Simulation summary

The band of the bend of NH bonded to Ru and Si (the lower in wavenumber of 2 such; one mode per cell) at the reacting site after the step N-H* + RuCp2 → N-Ru(C5H5)* + CpH on β-Si3N4(0001) with 6.0 NH2/nm² and 6.0 NH/nm² (1.5 nm² supercell) was studied in r²SCAN+rVV10 (remark: the product may have lower forms; less sure, as it couples to atoms that were held), where its weight of the assigned motion in the band equals 80 %.